{"formula": "MgSiO3 post-perovskite", "sg": "Cmcm", "case": "+1.2% uniaxial strain along [100]", "xc": "rigid-ion Morse (force field)", "ΔE vs. the undeformed cell [meV atom⁻¹]": 1.557, "uniaxial stress σ (positive in tension) [GPa]": 4.729}
{"formula": "columbite-type SnO2", "case": "-4.5% biaxial strain in the (100) plane, other dimensions held", "xc": "r2SCAN", "strong-absorption onset (α = 10 μm⁻¹) [eV]": 4.852, "R(589 nm) [%]": 10.66, "n at 589 nm": 1.969, "k (589 nm)": 0.000, "n at 193 nm": 2.206, "k (193 nm)": 0.352, "experiment": "unstrained SnO2 (tetragonal, P42/mnm): refractive index = 1.997 (293 K)"}
{"formula": "Cd3BeSSe3", "sg": "P3m1, trigonal", "xc": "PET-MAD-S 1.6 (machine-learned potential)", "atomic volume [Å³/atom]": 25.1}
{"formula": "Ta3Ni", "sg": "Pm-3n, cubic", "xc": "PET-OMat-S (machine-learned potential)", "E_form [eV atom⁻¹]": -0.07}